[r2SCAN+rVV10 with HSE06 band edges] Co₂MnGe (111) (Fm3̄m)/RbErS₂ (0001) (R3̄m) (remark: this method failed a lab check: a barrier's change between two metals on one substrate; 4f levels left out): n-SBH = 2.89 eV, p-SBH = 0.28 eV